Simulation summary

Within SevenNet-0+D3(BJ) (machine-learned potential), a P-for-S substitution (P_S) in orthorhombic MgCdSTe [#24] (site fraction 1/8) is found to have a ΔE_sub of 2.2 eV. Within r²SCAN+SOC, a neutral Ta vacancy defect (v_Ta) (site 2 of 2) in triclinic Ta₃WTi₂C₆ [#2] (24-atom host supercell, chemical potentials taken from the elemental phases) (remark: doubtful: it includes the strain energy of another functional's geometry) is found to have an E_form of 4.3 eV.